r2SCAN shifted to the HSE06 gap gives KPbInF₆ in Imma an onset of direct absorption at 1 per μm of 5.65 eV, a computed onset above band gap of 0.54 eV, an onset of direct absorption at 10 per μm of 5.99 eV, a direct absorption at 589 nm of 0.00 per μm and an efficiency of an ideal solar cell 0.5 μm thick by direct absorption of 0.0 %.
r2SCAN+rVV10 shifted to the HSE06 gap predicts that RbLiThCl₆ in P-31c has an onset of direct absorption at 1 per μm of 6.75 eV, a computed onset above band gap of 0.04 eV, an onset of direct absorption at 10 per μm of 6.90 eV, a direct absorption at 589 nm of 0.00 per μm and an efficiency of an ideal solar cell 0.5 μm thick by direct absorption of 0.0 %.
r2SCAN+rVV10 shifted to the HSE06 gap gives K₅AsS₄Br₂ in Amm2 an onset of direct absorption at 1 per μm of 3.89 eV, a computed onset above band gap of 0.50 eV, an onset of direct absorption at 10 per μm of 4.35 eV, a direct absorption at 589 nm of 0.00 per μm and an efficiency of an ideal solar cell 0.5 μm thick by direct absorption of 0.4 %.
r2SCAN shifted to the HSE06 gap gives Li₈Ta₂O₉ in P-1 an onset of direct absorption at 1 per μm of 5.81 eV, a computed onset above band gap of 0.22 eV, an onset of direct absorption at 10 per μm of 6.25 eV, a direct absorption at 589 nm of 0.00 per μm and an efficiency of an ideal solar cell 0.5 μm thick by direct absorption of 0.0 %.
r2SCAN shifted to the HSE06 gap gives Rb₂PtCl₂F₄ in I4/mmm an onset of direct absorption at 1 per μm of 4.49 eV, a computed onset above band gap of 1.00 eV, an onset of direct absorption at 10 per μm of 5.17 eV, a direct absorption at 589 nm of 0.00 per μm and an efficiency of an ideal solar cell 0.5 μm thick by direct absorption of 0.0 %.
r2SCAN shifted to the HSE06 gap gives SrMgZn₂F₈ in Cmmm an onset of direct absorption at 1 per μm of 7.85 eV, a computed onset above band gap of 0.57 eV, an onset of direct absorption at 10 per μm of 8.55 eV, a direct absorption at 589 nm of 0.00 per μm and an efficiency of an ideal solar cell 0.5 μm thick by direct absorption of 0.0 %.
r2SCAN shifted to the HSE06 gap gives ordered Mg₀.₅Zn₀.₅S in P3m1 an onset of direct absorption at 1 per μm of 3.69 eV, a computed onset above band gap of 0.03 eV, an onset of direct absorption at 10 per μm of 4.68 eV, a direct absorption at 589 nm of 0.00 per μm and an efficiency of an ideal solar cell 0.5 μm thick by direct absorption of 0.6 %.
r2SCAN+rVV10 shifted to the HSE06 gap predicts that CsPb₃Br₇ in C2/m has an onset of direct absorption at 1 per μm of 3.42 eV, a computed onset above band gap of 0.11 eV, an onset of direct absorption at 10 per μm of 3.73 eV, a direct absorption at 589 nm of 0.00 per μm and an efficiency of an ideal solar cell 0.5 μm thick by direct absorption of 1.6 %.
r2SCAN shifted to the HSE06 gap gives AcWO₄F in C2/m an onset of direct absorption at 1 per μm of 6.42 eV, a computed onset above band gap of 0.24 eV, an onset of direct absorption at 10 per μm of 6.68 eV, a direct absorption at 589 nm of 0.00 per μm and an efficiency of an ideal solar cell 0.5 μm thick by direct absorption of 0.0 %.
r2SCAN shifted to the HSE06 gap predicts that BiGeSbO6 in P312 has an onset of direct absorption at 1 per μm of 4.22 eV, a computed onset above band gap of 0.48 eV, an onset of direct absorption at 10 per μm of 4.74 eV, a direct absorption at 589 nm of 0.00 per μm and an efficiency of an ideal solar cell 0.5 μm thick by direct absorption of 0.0 %.
r2SCAN shifted to the HSE06 gap gives CsAuH₄ in C2/c an onset of direct absorption at 1 per μm of 5.05 eV, a computed onset above band gap of 0.28 eV, an onset of direct absorption at 10 per μm of 5.18 eV, a direct absorption at 589 nm of 0.00 per μm and an efficiency of an ideal solar cell 0.5 μm thick by direct absorption of 0.0 %.
r2SCAN shifted to the HSE06 gap predicts that NaBaPdF6 in C2 has an onset of direct absorption at 1 per μm of 2.94 eV, a computed onset above band gap of 0.03 eV, an onset of direct absorption at 10 per μm of 6.00 eV, a direct absorption at 589 nm of 0.00 per μm and an efficiency of an ideal solar cell 0.5 μm thick by direct absorption of 2.1 %.
r2SCAN+U shifted to the HSE06 gap predicts that Rb₂NiRhF₆ in I4/mmm has an onset of direct absorption at 1 per μm of 3.05 eV, a computed onset above band gap of 0.29 eV, an onset of direct absorption at 10 per μm of 3.07 eV, a direct absorption at 589 nm of 0.00 per μm and an efficiency of an ideal solar cell 0.5 μm thick by direct absorption of 2.3 %.
r2SCAN shifted to the HSE06 gap predicts that C4A3$ in I-4 has an onset of direct absorption at 1 per μm of 6.98 eV, a computed onset above band gap of 0.75 eV, an onset of direct absorption at 10 per μm of 7.69 eV, a direct absorption at 589 nm of 0.00 per μm and an efficiency of an ideal solar cell 0.5 μm thick by direct absorption of 0.0 %.
r2SCAN shifted to the HSE06 gap predicts that BeInAlS₄ in I-4 has an onset of direct absorption at 1 per μm of 3.48 eV, a computed onset above band gap of 0.05 eV, an onset of direct absorption at 10 per μm of 4.22 eV, a direct absorption at 589 nm of 0.00 per μm and an efficiency of an ideal solar cell 0.5 μm thick by direct absorption of 1.3 %.
r2SCAN+rVV10 shifted to the HSE06 gap gives Na₂LiTlCl₆ in R3 an onset of direct absorption at 1 per μm of 3.88 eV, a computed onset above band gap of 0.05 eV, an onset of direct absorption at 10 per μm of 4.03 eV, a direct absorption at 589 nm of 0.00 per μm and an efficiency of an ideal solar cell 0.5 μm thick by direct absorption of 0.1 %.